According to HSE06 ΔSCF, an O atom (bonded to 1 Ga at 1.84 Å, 1 Zn at 1.96 Å and 1 In at 2.05 Å; 1.5 Å from the defect's centre; 5.9 Å into the amorphous In3GaZn2O8 from the interface) at an O vacancy (charge 0; 6.8 Å into the amorphous In3GaZn2O8 from the interface) in a stack of amorphous Al2O3 film on amorphous In3GaZn2O8 (remark: atoms' shifts narrowly missed their lab check; one small model of the interface; includes a wider rearrangement of the stack; atoms move off their sites) has a ΔEB(O 1s) relative to the same atom in the defect-free system of -0.55 eV.

According to r2SCAN ΔSCF on r2SCAN+rVV10 geometries, an O atom (bonded to H and C; donating an H bond to O) of intact adsorbed hexafluoroacetylacetone (enol) on clean (100) surface of germanium with p(2×2) ordering of buckled dimers (coverage 0.78 per nm²) (remark: not checked against measurements) has an O 1s BE shift vs. O bound to H and C in Hhfac vapor of -3.16 eV, an initial-state part of the O 1s shift (relative to O bonded to H and C in gaseous Hhfac) of -1.41 eV and a final-state (screening) part of the O 1s shift (relative to O bonded to H and C in gaseous Hhfac) of -1.75 eV.

At the r2SCAN ΔSCF level, an O atom (neighbours Ga at 1.88 Å (which has 4 O), Ga at 2.01 Å (5 O), In at 2.13 Å (5 O), In at 2.45 Å (5 O); 3.39 Å from the defect) at an O vacancy (charge 0; the missing O was bonded to 1 In, 1 Ga and 2 Zn; nearest metals In at 1.7 Å, Zn at 1.9 Å, Zn at 2.2 Å, Ga at 2.6 Å and In at 3.6 Å) in amorphous In-Ga-Zn-O (In:Ga:Zn = 3:2:1) (remark: not checked against measurements; a learned potential made the glass; includes a lasting rearrangement of the glass) shows an O 1s core-level shift (CLS) from the mean O binding energy in the pristine film of 0.82 eV.

At the HSE06 ΔSCF level, an O atom (bonded to 3 Si at 1.70 to 1.83 Å; 4.1 Å from the defect's centre; 2.0 Å into the amorphous SiO2 from the interface) at an O vacancy (charge +2; 3.1 Å into the amorphous SiO2 from the interface) in a stack of amorphous Al2O3 film on amorphous SiO2 (remark: atoms' shifts narrowly missed their lab check; one small model of the interface; atoms move off their sites; includes this model's interface dipole) shows an O 1s CLS vs. mean BE inside defect-free a-Al2O3 of 3.46 eV.

At the r2SCAN ΔSCF level, the O atom (of those within 4 Å) whose 1s level changes most at an O vacancy holding one H (charge -1; with two electrons trapped on metals) in a-InZnO (In:Zn = 1:5) (remark: not checked against measurements; a learned potential made the glass; without the cell's charged background, about 0.2 eV higher per unit of positive charge; most sites may ionize in a larger cell; some sites include a lasting rearrangement of the glass; most sites are probably less stable than at charge +1) shows an O 1s BE shift vs. the defect-free film's O mean (average of 19 sites) of -0.39 eV, a lowest O 1s core-level shift among 19 sites, relative to the mean O 1s binding energy of the defect-free film of -0.79 eV, a maximum ΔEB(O 1s) over 19 sites, referenced to the mean for O in the defect-free film of 0.20 eV, an O 1s core-level binding energy shift relative to the O average in the defect-free film, averaged over the 4 sites bonded to 2 In and 2 Zn of -0.53 eV, an O 1s core-level binding energy shift relative to the O average in the defect-free film, averaged over the 7 sites bonded to 1 In and 3 Zn of -0.33 eV and a mean O 1s core-level binding-energy shift over the 6 sites bonded to 4 Zn (relative to the O mean in the defect-free film) of -0.29 eV.

At the LAK ΔSCF on r2SCAN geometries level, an O atom (of a hydroxyl; neighbours Ga at 1.90 Å (which has 3 O), Ga at 1.94 Å (5 O); H at 0.973 Å; 0.97 Å from the defect) at interstitial H (charge -1; as a hydroxyl; nearest metals Ga at 2.5 Å, Ga at 2.6 Å, In at 2.8 Å, In at 3.0 Å and In at 3.1 Å) in a-InGaO (In:Ga = 1:2) (remark: a learned potential made the glass; metals trap two of the electrons, and in HSE06 such forms are almost never as stable as charge +1; includes a lasting rearrangement of the glass; without the cell's charged background, about 0.2 eV higher per unit of positive charge) shows an O 1s core-level shift (CLS) from the mean O binding energy in the pristine film of 1.26 eV.

At the HSE06 ΔSCF on r2SCAN geometries level, an O atom (neighbours In at 2.04 Å (which has 4 O), In at 2.11 Å (6 O), In at 2.20 Å (5 O); 2.5 Å from the defect) at interstitial H (charge -1; as H on metal; nearest metals In at 1.8 Å, In at 1.8 Å, In at 3.2 Å, In at 3.5 Å and In at 3.6 Å) in a-InZnO (In:Zn = 2:1) (remark: not checked against measurements; a learned potential made the glass; usually not the lowest form at this charge; includes a lasting rearrangement of the glass; without the cell's charged background, about 0.2 eV higher per unit of positive charge) shows an O 1s core-level shift (CLS) from the mean O binding energy in the pristine film of -0.55 eV.

At the HSE06 ΔSCF on r2SCAN geometries level, an O atom (neighbours Zn at 1.84 Å (which has 4 O), Zn at 1.86 Å (4 O), In at 2.05 Å (5 O); 3.91 Å from the defect) at interstitial H (charge -1; as H on metal; nearest metals Zn at 1.6 Å, In at 2.0 Å, Zn at 2.4 Å, Zn at 2.7 Å and Zn at 3.1 Å) in amorphous In-Zn oxide (In:Zn = 1:1) (remark: not checked against measurements; a learned potential made the glass; usually not the lowest form at this charge; includes a lasting rearrangement of the glass; without the cell's charged background, about 0.2 eV higher per unit of positive charge) shows an O 1s core-level shift (CLS) from the mean O binding energy in the pristine film of -0.47 eV.

At the r2SCAN ΔSCF level, an O atom (of a hydroxyl; neighbours Ga at 1.89 Å (which has 4 O), Ga at 1.89 Å (4 O); H at 0.973 Å; 0.97 Å from the defect) at interstitial H (charge +1; as a hydroxyl; nearest metals Ga at 2.4 Å, Ga at 2.4 Å, Ga at 2.8 Å, Ga at 3.0 Å and Ga at 3.1 Å) in a-GaZnO (Ga:Zn = 5:1) (remark: a learned potential made the glass; without the cell's charged background, about 0.2 eV higher per unit of positive charge) shows an O 1s core-level shift (CLS) from the mean O binding energy in the pristine film of 1.99 eV.

According to HSE06 ΔSCF on r2SCAN geometries, an O atom (neighbours Ga at 1.86 Å (which has 4 O), In at 2.25 Å (5 O), In at 2.35 Å (6 O), In at 2.41 Å (6 O); 2.4 Å from the defect) at an O vacancy (charge 0; the missing O was bonded to 1 In and 2 Ga; nearest metals Ga at 1.7 Å, Ga at 2.0 Å, In at 2.4 Å, In at 2.9 Å and Ga at 3.7 Å) in amorphous In-Ga oxide (In:Ga = 2:1) (remark: not checked against measurements; a learned potential made the glass; it may ionize in a larger cell) has an O 1s core-level shift (CLS) from the mean O binding energy in the pristine film of 0.04 eV.

According to HSE06 ΔSCF on r2SCAN geometries, the Ge–Al complex (GeZr–AlZr) in m-zirconium(IV) oxide (charge -3, atom: O with 1 Al at 1.90 Å, 1 Ge at 2.01 Å and 1 Zr at 2.09 Å, 1.9 Å from the defect) (remark: such values missed their lab check) has an O 1s core-level shift relative to the same site in the perfect crystal of -0.84 eV and an O 1s binding energy minus its site-averaged value in the defect-free lattice of -1.09 eV.

At the r2SCAN ΔSCF level, the Hf–Al complex (HfY–AlY) in C-type yttrium sesquioxide (charge +1, on the Y site with 6 O at 2.25 to 2.33 Å and the Y site with 6 O at 2.28 Å, atom: O with 1 Hf at 2.05 Å and 2 Y at 2.21 to 2.26 Å, 2.0 Å from the defect) (remark: such values missed their lab check) shows a change in oxygen 1s binding energy from its perfect-crystal value of 0.07 eV, an initial-state term of ΔEB(O 1s) (defective minus perfect crystal) of 0.11 eV and a final-state contribution to the O 1s core-level shift relative to the perfect crystal of -0.04 eV.

According to r2SCAN ΔSCF on HSE06 geometries, an O atom (bonded to 1 O at 1.46 Å, 1 Zn at 2.02 Å and 1 In at 2.17 Å; bonded to the added O; 0.6 Å into the amorphous InGaZn4O7 from the interface) at interstitial O (charge 0; 0.3 Å into the amorphous Al2O3 from the interface) in a stack of amorphous Al2O3 on amorphous InGaZn4O7 (remark: atoms' shifts narrowly missed their lab check; one small model of the interface; a final state kept from drawing electrons into an empty level) has a ΔEB(O 1s) relative to the same atom in the defect-free system of 2.11 eV.

According to PBEsol ΔSCF on r2SCAN geometries, an O atom (bonded to 1 Hf at 1.97 Å and 2 Mo at 2.00 to 2.08 Å; 4.1 Å from the defect's centre; 1.2 Å outside the electrode's outer plane) at Al on Hf's site (3.3 Å into the monoclinic HfO2(010) from the electrode's outer plane) in a stack of monoclinic HfO2(010) between Mo(110) electrodes with 5.6 more O per nm² (remark: atoms' shifts narrowly missed their lab check; one small model of the interface; atoms move off their sites; the shift's zero is unsure by a few tenths of an eV) has an O 1s XPS chemical shift relative to the average binding energy 3–5.5 Å from the metal electrode in defect-free monoclinic HfO2(010) of -0.12 eV, an initial-state term of ΔEB(O 1s) relative to the mean EB at 3–5.5 Å from the metal in defect-free monoclinic HfO2(010) of 0.52 eV and a final-state (screening) component of the O 1s binding-energy shift with respect to the mean peak position 3–5.5 Å from the metal in monoclinic HfO2(010) without the defect of -0.64 eV.

According to r2SCAN ΔSCF on HSE06 geometries, an O atom (bonded to 1 O at 1.46 Å, 1 Zn at 2.13 Å, 1 Ga at 2.25 Å and 1 In at 2.35 Å; bonded to the added O; 3.3 Å into the amorphous InGaZnO4 from the interface) at interstitial O (charge 0; 3.2 Å into the amorphous InGaZnO4 from the interface) in a stack of amorphous SiO2 on amorphous InGaZnO4 (remark: atoms' shifts narrowly missed their lab check; one small model of the interface; includes a wider rearrangement of the stack) has an O 1s CLS vs. mean BE inside defect-free a-InGaZnO4 of 1.59 eV.

At the HSE06 ΔSCF on r2SCAN geometries level, an O atom (neighbours Ga at 1.85 Å (which has 4 O), Ga at 1.87 Å (4 O), Ga at 1.97 Å (5 O)) (the lower in initial-state shift of 2 such) in a-GaZnO (Ga:Zn = 2:1) (defect-free, quenched sample 3) (remark: not checked against measurements; a learned potential made the glass) shows an O 1s core-level shift (CLS) from the mean O binding energy in the pristine film of 0.29 eV.